crystal & symmetry & case & lab value & theory & result \\
\hline
Pt7AuSb16 & P-1, No. 2 & - & - & r2SCAN+rVV10 & elastic modulus (E) 160 GPa \\
MAX-phase Ta2GaC & - & - & - & DFT-r2SCAN & shear modulus G 121 GPa; elastic modulus (E) 306 GPa \\
La5Th3Ge6 & R3 & (11-20) surface & - & DFT-r2SCAN & surface energy σ 1.07 J/m² \\
Ca4CdO5 & C2/m, No. 12 & Na_Ca & - & the study of a defect (r2SCAN, against HSE06's band edges, with one trapped carrier's self-interaction removed) & energy of formation of the defect with the Fermi energy at the gap centre, in the growth limit that favours it -0.53 eV \\
LiNbO3-type MgGeO3 & - & - & MgGeO3 (phase not stated): formation enthalpy -1208.3 kJ/mol (298 K) & DFT-r2SCAN & E_f -2.28 eV atom⁻¹ \\
RaSn2O5 & P-1 & (001) surface & - & DFT-r2SCAN & ionization potential (semilocal DFT) 3.86 eV; semilocal EA 0.87 eV \\
Li2RuAl & Fm-3m, No. 225 & - & - & DFT-r2SCAN & net magnetic moment μ 0.00 μ_B/atom \\
Lu2MoO6 & P321, No. 150 & - & - & r2SCAN+U & net magnetic moment μ 0.00 μ_B/atom \\